We ran PBEsol on PbIrF6 (lead iridium fluoride) in R-3 (remark: doubtful) and found that its cell length a is 5.426 angstrom.
We ran r2SCAN on CoCu2 in P-3m1 and found that its cell length a is 2.488 angstrom, its c-axis length is 6.302 angstrom, its ρ is 9.140 g/cm³, its mean NN distance is 2.488 angstrom and its Co–neighbour distance averaged over the 12 closest atoms is 2.517 angstrom.